According to r²SCAN-D4/SMD//B3LYP-D4, the aqueous cleavage of the Si-O bond of Si(OSiH3)2(CH3)-OSiH3 (a cluster model of a low-k organosilicate) by acetic acid (3 additional explicit water molecules, 1 M etchant, direct pathway without adduct formation) (remark: this method missed its lab check) has a Gibbs energy of the reactant complex relative to the separated reactants (25 °C) of 28.5 kJ/mol, a Gibbs energy of the transition state relative to the separated reactants (Si-O forms, Si-O breaks and 4 H transfers, 25 °C) of 85.8 kJ/mol and a Gibbs energy of the product complex relative to the separated reactants (25 °C) of 54.2 kJ/mol.
At the LC-ωPBE-D3(BJ)/SMD//B3LYP-D4 level, the aqueous cleavage of the Ga-O bond of GaF2(H2O)-OGa(OH)2(H2O) (a cluster model of Ga2O3) by HCl (3 further explicit waters, etchant at 1 mol/L, its parts already together, a path on which the metal first binds the new group) (remark: this method missed its lab check; includes the metal's uptake of water; the metal may hold too few waters; forms with a further bridge, which can be much lower, were left out) shows a Gibbs energy of the reactant complex relative to the separated reactants (25 °C) of -38.7 kJ/mol, a Gibbs energy of the first transition state relative to the separated reactants (Ga-Cl forms, 25 °C) of 1.7 kJ/mol, a Gibbs energy of the intermediate relative to the separated reactants (with the bond whole and a new group other than water on the metal, 25 °C) of -45.8 kJ/mol, a Gibbs energy of the second transition state relative to the separated reactants (Ga-O breaks, 25 °C) of -8.9 kJ/mol and a Gibbs energy of the product complex relative to the separated reactants (25 °C) of -27.0 kJ/mol.
At the r²SCAN-D4/SMD//B3LYP-D4 level, the aqueous cleavage of the Si-Si bond of Si(OSiH3)(SiH3)(OH)-SiH3 (a cluster model of silicon with oxygen) by HF (1 M etchant, 3 more waters treated explicitly, associative channel) (remark: this method missed its lab check) shows a Gibbs energy of the reactant complex relative to the separated reactants (25 °C) of 15.8 kJ/mol, a Gibbs energy of the intermediate relative to the separated reactants (adduct, 25 °C) of 45.7 kJ/mol, a Gibbs energy of the second transition state relative to the separated reactants (Si-Si breaks and 3 H transfers, 25 °C) of 71.9 kJ/mol and a Gibbs energy of the product complex relative to the separated reactants (25 °C) of -107.2 kJ/mol.
According to PBE0-D3(BJ)/SMD//B3LYP-D4, aqueous Si–H oxidation of Si(OH)F2-H with peracetic acid as the oxidant (3 more waters included explicitly, 1 mol dm⁻³ etchant, oxidation proceeds stepwise) (remark: this method missed its lab check) has a Gibbs energy of the reactant complex relative to the separated reactants (25 °C) of 19.7 kJ/mol, a Gibbs energy of the first transition state relative to the separated reactants (Si-O forms and H transfer, 25 °C) of 32.0 kJ/mol, a Gibbs energy of the first intermediate relative to the separated reactants (adduct, 25 °C) of 32.9 kJ/mol, a Gibbs energy of the second intermediate relative to the separated reactants (adduct, 25 °C) of 35.0 kJ/mol, a Gibbs energy of the third transition state relative to the separated reactants (Si-O forms, 25 °C) of 55.5 kJ/mol and a Gibbs energy of the third intermediate relative to the separated reactants (adduct, 25 °C) of 25.6 kJ/mol.
At the PBE0-D3(BJ)/SMD//B3LYP-D4 level, the aqueous cleavage of the Si-N bond of Si(NH2)(OH)2-N(SiH3)2 (a cluster model of silicon nitride) by OH⁻ (3 further explicit waters, etchant at 1 mol/L, associative path) (remark: this method missed its lab check) shows a Gibbs energy of the reactant complex relative to the separated reactants (25 °C) of -7.4 kJ/mol, a Gibbs energy of the first transition state relative to the separated reactants (Si-O forms and H transfer, 25 °C) of 45.5 kJ/mol, a Gibbs energy of the first intermediate relative to the separated reactants (adduct, 25 °C) of 22.9 kJ/mol, a Gibbs energy of the second transition state relative to the separated reactants (H transfer, 25 °C) of 33.6 kJ/mol, a Gibbs energy of the second intermediate relative to the separated reactants (adduct, 25 °C) of 22.6 kJ/mol and a Gibbs energy of the third intermediate relative to the separated reactants (adduct, 25 °C) of 3.5 kJ/mol.
At the r²SCAN-D4/SMD//B3LYP-D4 level, the aqueous SiH3-H + F⁻ reaction (Si–H scission) (1 M etchant, 3 more waters treated explicitly, associative channel) (remark: this method missed its lab check) shows a Gibbs energy of the reactant complex relative to the separated reactants (25 °C) of 25.9 kJ/mol, a Gibbs energy of the first transition state relative to the separated reactants (Si-F forms, 25 °C) of 63.0 kJ/mol, a Gibbs energy of the intermediate relative to the separated reactants (adduct, 25 °C) of 53.2 kJ/mol, a Gibbs energy of the second transition state relative to the separated reactants (Si-H breaks and H transfer, 25 °C) of 90.8 kJ/mol and a Gibbs energy of the product complex relative to the separated reactants (25 °C) of -20.1 kJ/mol.
According to r²SCAN-D4/SMD//B3LYP-D4, the cleavage of the Si–Si bond in the Si cluster model Si(SiH3)F2-SiH3 by H3PO4 in water (1 M etchant, 3 more waters treated explicitly, associative channel) (remark: this method missed its lab check) has a Gibbs energy of the reactant complex relative to the separated reactants (25 °C) of 21.2 kJ/mol, a Gibbs energy of the intermediate relative to the separated reactants (adduct, 25 °C) of 27.8 kJ/mol, a Gibbs energy of the second transition state relative to the separated reactants (Si-Si breaks and 2 H transfers, 25 °C) of 84.1 kJ/mol and a Gibbs energy of the product complex relative to the separated reactants (25 °C) of -87.5 kJ/mol.
According to r²SCAN-D4/SMD//B3LYP-D4, the aqueous GeH(GeH3)2–H + H2O reaction (Ge–H cleavage, germanium cluster model) (adduct-free direct route in pure H₂O, 6 explicit waters in addition to the reactants) (remark: this method missed its lab check) has a Gibbs energy of the reactant complex relative to the separated reactants (25 °C) of 21.8 kJ/mol, a Gibbs energy of the transition state relative to the separated reactants (Ge-O forms, Ge-H breaks and H transfer, 25 °C) of 176.1 kJ/mol and a Gibbs energy of the product complex relative to the separated reactants (25 °C) of 16.9 kJ/mol.
At the r²SCAN-D4/SMD//B3LYP-D4 level, the aqueous cleavage of the Ta-N bond of TaO(OH)2-NHTaO(OH)2 (a cluster model of the oxidised surface of a nitride of Ta) by HF (3 further explicit waters, etchant at 1 mol/L, a path on which the metal first binds the new group) (remark: this method missed its lab check; includes the metal's uptake of water; the metal may hold too few waters; forms with a further bridge, which can be much lower, were left out) shows a Gibbs energy of the reactant complex relative to the separated reactants (25 °C) of -88.2 kJ/mol, a Gibbs energy of the first transition state relative to the separated reactants (Ta-F forms and H transfer, 25 °C) of 18.5 kJ/mol, a Gibbs energy of the intermediate relative to the separated reactants (with the bond whole and a new group other than water on the metal, 25 °C) of -81.1 kJ/mol, a Gibbs energy of the second transition state relative to the separated reactants (Ta-N breaks, 25 °C) of 54.5 kJ/mol and a Gibbs energy of the product complex relative to the separated reactants (25 °C) of -187.7 kJ/mol.
At the r²SCAN-D4/SMD//B3LYP-D4 level, the aqueous etch step in which H3PO4 breaks the Si-O bond in borosilicate glass modeled as the cluster SiF3-OB(OH)3⁻ (1 M etchant, 3 more waters treated explicitly, associative channel) (remark: this method missed its lab check) shows a Gibbs energy of the reactant complex relative to the separated reactants (25 °C) of -14.3 kJ/mol, a Gibbs energy of the first transition state relative to the separated reactants (Si-O forms, 25 °C) of 5.2 kJ/mol, a Gibbs energy of the first intermediate relative to the separated reactants (adduct, 25 °C) of -6.6 kJ/mol, a Gibbs energy of the second transition state relative to the separated reactants (H transfer, 25 °C) of 10.2 kJ/mol, a Gibbs energy of the second intermediate relative to the separated reactants (adduct, 25 °C) of 2.6 kJ/mol and a Gibbs energy of the third transition state relative to the separated reactants (Si-O forms, 25 °C) of 11.4 kJ/mol.
According to ωB97M-V/SMD//B3LYP-D4, the reaction of the HF2⁻ anion with Si(OSiH3)F2–OSiH3 (model compound for SiO2) that cleaves the Si–O linkage in water (1 M etchant, 3 more waters treated explicitly, associative channel) (remark: this method missed its lab check) has a Gibbs energy of the reactant complex relative to the separated reactants (25 °C) of 22.4 kJ/mol, a Gibbs energy of the first intermediate relative to the separated reactants (adduct, 25 °C) of 0.6 kJ/mol, a Gibbs energy of the second transition state relative to the separated reactants (Si-F forms and 3 H transfers, 25 °C) of 23.1 kJ/mol, a Gibbs energy of the second intermediate relative to the separated reactants (adduct, 25 °C) of -6.4 kJ/mol, a Gibbs energy of the third intermediate relative to the separated reactants (adduct, 25 °C) of -7.6 kJ/mol and a Gibbs energy of the third transition state relative to the separated reactants (Si-O breaks, 25 °C) of 2.3 kJ/mol.
According to LC-ωPBE-D3(BJ)/SMD//B3LYP-D4, the wet-etch reaction in which aqueous H2F3⁻ breaks the Si-Si bond of silicon modeled as a Si(SiH3)2(OH)-SiH3 cluster (1 M etchant, 3 more waters treated explicitly, associative channel) (remark: this method missed its lab check) has a Gibbs energy of the reactant complex relative to the separated reactants (25 °C) of 20.1 kJ/mol, a Gibbs energy of the first transition state relative to the separated reactants (Si-F forms and 2 H transfers, 25 °C) of 64.4 kJ/mol, a Gibbs energy of the first intermediate relative to the separated reactants (adduct, 25 °C) of 47.9 kJ/mol, a Gibbs energy of the second transition state relative to the separated reactants (Si-Si breaks and H transfer, 25 °C) of 99.0 kJ/mol, a Gibbs energy of the second intermediate relative to the separated reactants (with the bond broken and a new group on the center, 25 °C) of 89.5 kJ/mol and a Gibbs energy of the product complex relative to the separated reactants (25 °C) of -59.9 kJ/mol.
According to LC-ωPBE-D3(BJ)/SMD//B3LYP-D4, the aqueous cleavage of the Si-Si bond of Si(SiH3)(CH3)(OH)-SiH3 (a cluster model of silicon with carbon) by HF2⁻ (3 further explicit waters, etchant at 1 mol/L, associative path) (remark: this method missed its lab check) has a Gibbs energy of the reactant complex relative to the separated reactants (25 °C) of 22.4 kJ/mol, a Gibbs energy of the first transition state relative to the separated reactants (Si-F forms, 25 °C) of 67.4 kJ/mol, a Gibbs energy of the first intermediate relative to the separated reactants (adduct, 25 °C) of 53.6 kJ/mol, a Gibbs energy of the second transition state relative to the separated reactants (Si-Si breaks, 25 °C) of 87.0 kJ/mol, a Gibbs energy of the second intermediate relative to the separated reactants (with the bond broken and a new group on the center, 25 °C) of 69.0 kJ/mol and a Gibbs energy of the third transition state relative to the separated reactants (3 H transfers, 25 °C) of 71.6 kJ/mol.
According to ωB97M-V/C-PCM//B3LYP-D4, Si–N bond cleavage by HF together with H3O⁺ in the silicon nitride cluster model Si(OH)3-NHSiH3 in aqueous solution (3 more waters included explicitly, 1 mol dm⁻³ etchant with its components already associated, proceeds associatively) (remark: this method missed its lab check) has a Gibbs energy of the reactant complex relative to the separated reactants (25 °C) of 7.5 kJ/mol, a Gibbs energy of the first transition state relative to the separated reactants (Si-F forms and H transfer, 25 °C) of 21.6 kJ/mol, a Gibbs energy of the intermediate relative to the separated reactants (adduct, 25 °C) of -21.9 kJ/mol, a Gibbs energy of the second transition state relative to the separated reactants (Si-N breaks, 25 °C) of 1.4 kJ/mol and a Gibbs energy of the product complex relative to the separated reactants (25 °C) of -79.8 kJ/mol.
At the LC-ωPBE-D3(BJ)/SMD//B3LYP-D4 level, the aqueous cleavage of the Si-O bond of Si(CH3)3-OSiH3 (a cluster model of a low-k organosilicate) by water (helped by F⁻) (3 further explicit waters, etchant at 1 mol/L, direct path with no adduct) (remark: this method missed its lab check) shows a Gibbs energy of the reactant complex relative to the separated reactants (25 °C) of 34.7 kJ/mol, a Gibbs energy of the transition state relative to the separated reactants (Si-O forms, Si-O breaks and H transfer, 25 °C) of 119.4 kJ/mol and a Gibbs energy of the product complex relative to the separated reactants (25 °C) of 37.3 kJ/mol.
At the PBE0-D3(BJ)/SMD//B3LYP-D4 level, wet-chemical oxidation by aqueous HO2⁻ of the Si-H bond in SiF3-H (3 more waters included explicitly, 1 mol dm⁻³ etchant, oxidation proceeds stepwise) (remark: this method missed its lab check) shows a Gibbs energy of the reactant complex relative to the separated reactants (25 °C) of 19.0 kJ/mol, a Gibbs energy of the intermediate relative to the separated reactants (adduct, 25 °C) of -58.6 kJ/mol, a Gibbs energy of the second transition state relative to the separated reactants (H-O forms, Si-H breaks and O-O breaks, 25 °C) of -3.4 kJ/mol and a Gibbs energy of the product complex relative to the separated reactants (25 °C) of -508.2 kJ/mol.
At the ωB97M-V/SMD//B3LYP-D4 level, the aqueous cleavage of the Ta-N bond of TaO(OH)2-NHTaO(OH)2 (a cluster model of the oxidised surface of a nitride of Ta) by water (3 further explicit waters, in pure water, hydrolysis) (remark: this method missed its lab check; includes the metal's uptake of water; the metal may hold too few waters; forms with a further bridge, which can be much lower, were left out) shows a Gibbs energy of the reactant complex relative to the separated reactants (25 °C) of -109.6 kJ/mol, a Gibbs energy of the transition state relative to the separated reactants (Ta-N breaks, 25 °C) of -65.9 kJ/mol and a Gibbs energy of the product complex relative to the separated reactants (25 °C) of -127.4 kJ/mol.
According to LC-ωPBE-D3(BJ)/SMD//B3LYP-D4, In–O bond cleavage in the indium silicate cluster model [In(OH)3–OSi(OH)3]⁻ by aqueous HCl (1 M pre-complexed etchant, +3 explicit H2O, new metal-ligand bond forms first) (remark: this method missed its lab check; includes the metal's uptake of water; the metal may hold too few waters; forms with a further bridge, which can be much lower, were left out) has a Gibbs energy of the reactant complex relative to the separated reactants (25 °C) of -48.8 kJ/mol, a Gibbs energy of the first transition state relative to the separated reactants (In-Cl forms, 25 °C) of -38.0 kJ/mol, a Gibbs energy of the first intermediate relative to the separated reactants (with the bond whole and a new group other than water on the metal, 25 °C) of -66.7 kJ/mol, a Gibbs energy of the second transition state relative to the separated reactants (2 H transfers, 25 °C) of -35.2 kJ/mol, a Gibbs energy of the second intermediate relative to the separated reactants (with the bond whole and a new group other than water on the metal, 25 °C) of -54.2 kJ/mol and a Gibbs energy of the third transition state relative to the separated reactants (In-O breaks, 25 °C) of -48.8 kJ/mol.
According to ωB97M-V/C-PCM//B3LYP-D4, the aqueous cleavage of the Si-F bond of Si(OSiH3)3-F (a cluster model of fluorinated SiO2) by OH⁻ (1 M etchant, 3 more waters treated explicitly, associative channel) (remark: this method missed its lab check) has a Gibbs energy of the reactant complex relative to the separated reactants (25 °C) of 36.2 kJ/mol, a Gibbs energy of the intermediate relative to the separated reactants (adduct, 25 °C) of -28.7 kJ/mol, a Gibbs energy of the second transition state relative to the separated reactants (Si-F breaks, 25 °C) of -15.6 kJ/mol and a Gibbs energy of the product complex relative to the separated reactants (25 °C) of -30.4 kJ/mol.
According to r²SCAN-D4/SMD//B3LYP-D4, the rupture by HF in an aqueous medium of the silicon-silicon bond in the Si(SiH3)(SnH3)(OH)-SiH3 cluster used to model SiGeSn (1 M etchant, 3 more waters treated explicitly, associative channel) (remark: this method missed its lab check) has a Gibbs energy of the reactant complex relative to the separated reactants (25 °C) of 19.3 kJ/mol, a Gibbs energy of the first transition state relative to the separated reactants (Si-F forms and 2 H transfers, 25 °C) of 53.4 kJ/mol, a Gibbs energy of the intermediate relative to the separated reactants (adduct, 25 °C) of 37.6 kJ/mol and a Gibbs energy of the product complex relative to the separated reactants (25 °C) of -70.9 kJ/mol.
At the r²SCAN-D4/SMD//B3LYP-D4 level, the aqueous cleavage of the Si-H bond of Si(GeH3)3-H (a cluster model of SiGe) by OH⁻ (3 further explicit waters, etchant at 1 mol/L, associative path) (remark: this method missed its lab check) shows a Gibbs energy of the reactant complex relative to the separated reactants (25 °C) of 31.0 kJ/mol, a Gibbs energy of the first transition state relative to the separated reactants (Si-O forms, 25 °C) of 55.0 kJ/mol, a Gibbs energy of the first intermediate relative to the separated reactants (adduct, 25 °C) of 30.1 kJ/mol, a Gibbs energy of the second transition state relative to the separated reactants (Si-H breaks, 25 °C) of 75.0 kJ/mol, a Gibbs energy of the second intermediate relative to the separated reactants (with the bond broken and a new group on the center, 25 °C) of 53.8 kJ/mol and a Gibbs energy of the product complex relative to the separated reactants (25 °C) of -61.4 kJ/mol.
At the r²SCAN-D4/SMD//B3LYP-D4 level, the OH⁻-induced splitting of the Ga–O bond in a water-solvated gallium silicate cluster (Ga(OH)2(H2O)-OSi(OH)3) (3 additional explicit water molecules, 1 M etchant, hydrolysis) (remark: this method missed its lab check; includes the metal's uptake of water; the metal may hold too few waters; forms with a further bridge, which can be much lower, were left out) shows a Gibbs energy of the reactant complex relative to the separated reactants (25 °C) of -77.8 kJ/mol, a Gibbs energy of the transition state relative to the separated reactants (Ga-O breaks and 2 H transfers, 25 °C) of -28.6 kJ/mol and a Gibbs energy of the product complex relative to the separated reactants (25 °C) of -63.5 kJ/mol.
According to LC-ωPBE-D3(BJ)/SMD//B3LYP-D4, the aqueous cleavage of the Si-O bond of SiH2(OH)-OSiH3 (a cluster model of hydrogen silsesquioxane) by HF (3 further explicit waters, etchant at 1 mol/L, associative path) (remark: this method missed its lab check) has a Gibbs energy of the reactant complex relative to the separated reactants (25 °C) of 20.3 kJ/mol, a Gibbs energy of the first transition state relative to the separated reactants (Si-F forms and 2 H transfers, 25 °C) of 46.2 kJ/mol, a Gibbs energy of the first intermediate relative to the separated reactants (adduct, 25 °C) of 42.0 kJ/mol, a Gibbs energy of the second intermediate relative to the separated reactants (adduct, 25 °C) of 32.0 kJ/mol and a Gibbs energy of the product complex relative to the separated reactants (25 °C) of 20.7 kJ/mol.
At the ωB97M-V/C-PCM//B3LYP-D4 level, Si–N bond cleavage by HF together with H3O⁺ in the silicon nitride cluster model Si(NH2)F2-NH2 in aqueous solution (3 more waters included explicitly, 1 mol dm⁻³ etchant with its components already associated, proceeds associatively) (remark: this method missed its lab check) shows a Gibbs energy of the reactant complex relative to the separated reactants (25 °C) of 8.8 kJ/mol, a Gibbs energy of the first intermediate relative to the separated reactants (adduct, 25 °C) of -56.6 kJ/mol, a Gibbs energy of the second intermediate relative to the separated reactants (adduct, 25 °C) of -60.0 kJ/mol, a Gibbs energy of the third intermediate relative to the separated reactants (adduct, 25 °C) of -98.8 kJ/mol, a Gibbs energy of the third transition state relative to the separated reactants (Si-O forms, 25 °C) of -94.9 kJ/mol and a Gibbs energy of the fourth intermediate relative to the separated reactants (adduct, 25 °C) of -150.9 kJ/mol.
At the ωB97M-V/SMD//B3LYP-D4 level, the aqueous cleavage of the Hf-O bond of Hf(OH)3-OHf(OH)3 (a cluster model of HfO2) by OH⁻ (4 further explicit waters, etchant at 1 mol/L, hydrolysis) (remark: this method missed its lab check; includes the metal's uptake of water; the metal may hold too few waters; forms with a further bridge, which can be much lower, were left out) shows a Gibbs energy of the reactant complex relative to the separated reactants (25 °C) of -119.6 kJ/mol, a Gibbs energy of the transition state relative to the separated reactants (Hf-O breaks, 25 °C) of -64.5 kJ/mol and a Gibbs energy of the product complex relative to the separated reactants (25 °C) of -99.4 kJ/mol.
At the DLPNO-CCSD(T)/CBS//B3LYP-D4 plus ωB97M-V/SMD solvation level, the aqueous cleavage of the Si-Si bond of SiH2-SiH2 in the ring SiH2(SiH2)3 (a cluster model of amorphous silicon) by HF (1 M etchant, 3 more waters treated explicitly, associative channel) (remark: this method missed its lab check) shows a Gibbs energy of the reactant complex relative to the separated reactants (25 °C) of 33.9 kJ/mol, a Gibbs energy of the first transition state relative to the separated reactants (Si-F forms and 2 H transfers, 25 °C) of 86.0 kJ/mol, a Gibbs energy of the first intermediate relative to the separated reactants (adduct, 25 °C) of 81.6 kJ/mol, a Gibbs energy of the second transition state relative to the separated reactants (Si-Si breaks, 25 °C) of 86.9 kJ/mol, a Gibbs energy of the second intermediate relative to the separated reactants (with the bond broken and a new group on the center, 25 °C) of 70.2 kJ/mol and a Gibbs energy of the third transition state relative to the separated reactants (2 H transfers, 25 °C) of 73.5 kJ/mol.
According to LC-ωPBE-D3(BJ)/SMD//B3LYP-D4, Si-F scission by OH⁻ (aq., Si(SiH3)3-F cluster for post-halogen-etch Si) (1 M etchant, 2 more waters treated explicitly, associative channel) (remark: this method missed its lab check) has a Gibbs energy of the reactant complex relative to the separated reactants (25 °C) of 35.6 kJ/mol, a Gibbs energy of the intermediate relative to the separated reactants (adduct, 25 °C) of -26.7 kJ/mol, a Gibbs energy of the second transition state relative to the separated reactants (Si-F breaks, 25 °C) of -10.2 kJ/mol and a Gibbs energy of the product complex relative to the separated reactants (25 °C) of -49.3 kJ/mol.
According to DLPNO-CCSD(T)/CBS//B3LYP-D4 plus ωB97M-V/SMD solvation, the aqueous reaction of H3PO4 with Si(NH2)3–NHSiH3 (a molecular model of silicon nitride) to cleave the Si–N linkage (1 M etchant, 3 more waters treated explicitly, associative channel) (remark: this method missed its lab check) has a Gibbs energy of the reactant complex relative to the separated reactants (25 °C) of -3.4 kJ/mol, a Gibbs energy of the first transition state relative to the separated reactants (Si-O forms, 25 °C) of 16.0 kJ/mol, a Gibbs energy of the first intermediate relative to the separated reactants (adduct, 25 °C) of -31.9 kJ/mol, a Gibbs energy of the second transition state relative to the separated reactants (2 H transfers, 25 °C) of -6.9 kJ/mol, a Gibbs energy of the second intermediate relative to the separated reactants (adduct, 25 °C) of -62.6 kJ/mol and a Gibbs energy of the third transition state relative to the separated reactants (2 H transfers, 25 °C) of 0.5 kJ/mol.
According to DLPNO-CCSD(T)/CBS//B3LYP-D4 plus ωB97M-V/SMD solvation, the reaction of the HF2⁻ anion with Si(OH)3–OSiH3 (model compound for SiO2) that cleaves the Si–O linkage in water (1 M etchant, 3 more waters treated explicitly, associative channel) (remark: this method missed its lab check) has a Gibbs energy of the reactant complex relative to the separated reactants (25 °C) of 26.3 kJ/mol, a Gibbs energy of the first transition state relative to the separated reactants (Si-F forms and H transfer, 25 °C) of 54.0 kJ/mol, a Gibbs energy of the intermediate relative to the separated reactants (adduct, 25 °C) of 32.5 kJ/mol, a Gibbs energy of the second transition state relative to the separated reactants (Si-O breaks and H transfer, 25 °C) of 43.7 kJ/mol and a Gibbs energy of the product complex relative to the separated reactants (25 °C) of 8.6 kJ/mol.
At the r²SCAN-D4/SMD//B3LYP-D4 level, the aqueous cleavage of the Si-O bond of Si(OH)-O at a corner of the cage Si4O6, whose other corners bear H (a cluster model of SiO2) by HF (1 M etchant, 3 more waters treated explicitly, associative channel) (remark: this method missed its lab check) shows a Gibbs energy of the reactant complex relative to the separated reactants (25 °C) of 17.7 kJ/mol, a Gibbs energy of the first transition state relative to the separated reactants (Si-F forms, 25 °C) of 38.5 kJ/mol, a Gibbs energy of the intermediate relative to the separated reactants (adduct, 25 °C) of 19.0 kJ/mol and a Gibbs energy of the product complex relative to the separated reactants (25 °C) of -69.4 kJ/mol.
At the PBE0-D3(BJ)/SMD//B3LYP-D4 level, the aqueous cleavage of the Si-Si bond of SiH2-SiH2 in the ring SiH2(SiH2)5 (a cluster model of amorphous silicon) by water (microsolvated by 3 additional waters, in pure water, associative channel) (remark: this method missed its lab check) shows a Gibbs energy of the reactant complex relative to the separated reactants (25 °C) of 20.8 kJ/mol, a Gibbs energy of the first intermediate relative to the separated reactants (adduct, 25 °C) of 108.6 kJ/mol, a Gibbs energy of the second transition state relative to the separated reactants (Si-Si breaks, 25 °C) of 122.4 kJ/mol, a Gibbs energy of the second intermediate relative to the separated reactants (with the bond broken and a new group on the center, 25 °C) of 106.5 kJ/mol and a Gibbs energy of the product complex relative to the separated reactants (25 °C) of -20.5 kJ/mol.
According to ωB97M-V/SMD//B3LYP-D4, the aqueous cleavage of the Ti-O bond of Ti(OH)2F-OTi(OH)3 (a cluster model of TiO2) by water (3 further explicit waters, in pure water, hydrolysis) (remark: this method missed its lab check; includes the metal's uptake of water; the metal may hold too few waters; forms with a further bridge, which can be much lower, were left out) has a Gibbs energy of the reactant complex relative to the separated reactants (25 °C) of -2.4 kJ/mol, a Gibbs energy of the transition state relative to the separated reactants (Ti-O breaks, 25 °C) of 39.4 kJ/mol and a Gibbs energy of the product complex relative to the separated reactants (25 °C) of 32.3 kJ/mol.